{"compound": "Sn6GeSi5", "space_group": "Pm", "system": "neutral F interstitial, 24-atom cell, from the pure elements", "method": "GGA-PBEsol", "formation energy [eV]": -2.20}
{"compound": "Hf₂TaGe₂", "space_group": "P4/mbm, #127", "system": "neutral Ge-site vacancy, vs. pure elements, 30 atoms/cell", "method": "GGA-PBEsol", "formation energy [eV]": 3.54}
{"compound": "ZrAuAl2", "space_group": "P4/mmm", "system": "neutral Au vacancy, 32-atom cell, from the pure elements", "method": "rVV10", "remark": "doubtful: it includes the strain energy of another functional's geometry", "formation energy [eV]": 2.17}
{"compound": "AuAg₅Te₈", "space_group": "I-4, #82", "system": "neutral Ag-site vacancy (next to 4 Te), vs. pure elements, 28 atoms/cell", "method": "HSE06", "remark": "doubtful: it includes the strain energy of another functional's geometry", "formation energy [eV]": 0.88}
{"compound": "Tl₂HgSiSe₄", "space_group": "I-42m, #121", "system": "neutral Tl-site vacancy, vs. pure elements, 32 atoms/cell", "method": "GGA-PBEsol", "formation energy [eV]": 1.15}
{"compound": "BaMgBiH", "space_group": "P3m1, #156", "system": "neutral Bi-site vacancy, vs. pure elements, 32 atoms/cell", "method": "r²SCAN", "formation energy [eV]": 3.24}
{"compound": "In5As2Sb3", "space_group": "C2/m", "system": "neutral Sb vacancy (site 1 of 2), 30-atom cell, from the pure elements", "method": "GGA-PBEsol", "formation energy [eV]": 0.25}
{"compound": "Mg₃ZnO₄", "space_group": "Imm2, #44", "system": "neutral interstitial Cu, vs. pure elements, 32 atoms/cell", "method": "PET-OMat-S (machine-learned potential)", "formation energy [eV]": 4.88}
{"compound": "MgIrRhAl", "space_group": "F-43m, #216", "system": "neutral Al-on-Ir antisite defect, vs. pure elements, 32 atoms/cell", "method": "r2SCAN-L", "remark": "doubtful: it includes the strain energy of another functional's geometry", "formation energy [eV]": 0.97}
{"compound": "Ta₃In₂Se₆", "space_group": "C2, #5", "system": "neutral Ta-on-Se antisite defect, vs. pure elements, 33 atoms/cell", "method": "GGA-PBEsol", "formation energy [eV]": 4.34}
{"compound": "Sr₂CaGa₂Ge₂", "space_group": "Immm, #71", "system": "neutral Ca-on-Sr antisite defect, vs. pure elements, 35 atoms/cell", "method": "HSE06", "remark": "doubtful: it includes the strain energy of another functional's geometry", "formation energy [eV]": -0.04}
{"compound": "alpha-cristobalite germanium dioxide", "space_group": "P4₁2₁2, #92", "system": "neutral O self-interstitial, O-rich case, periodic cell with 24 atoms", "method": "SevenNet-l3i5 (machine-learned potential)", "formation energy [eV]": 1.90}